DFT results

- 3C-SiC (F-43m, #216), phosphorus interstitial (P_{i}): r²SCAN with HSE06 band edges (remark: a lower state may be missing) (+1/+2) charge transition level above the VBM 1.34 eV, (+1/+2) charge transition level below the CBM 0.88 eV, (0/+1) charge transition level above the VBM 1.86 eV, donor ionization energy (0/+1) 0.37 eV
- HfO2 (P42/nmc), interstitial W: HSE06 (remark: a lower state may be missing; spin-orbit coupling matters here, and is left out; less sure for a partly filled d or f shell; the host's gap may be too narrow; this method missed its lab check) (+2/+4) charge transition level above the VBM 3.15 eV, (+2/+4) charge transition level below the CBM 3.17 eV
- beta-Si3N4 (P63/m), Hf on Si's site: HSE06 (remark: spin-orbit coupling matters here, and is left out; less sure for a partly filled d or f shell; the host's gap may be too narrow) acceptor ionization energy (−1/0) 4.73 eV, (−1/0) charge transition level below the CBM 1.04 eV, (−2/−1) charge transition level above the VBM 5.01 eV, (−2/−1) charge transition level below the CBM 0.76 eV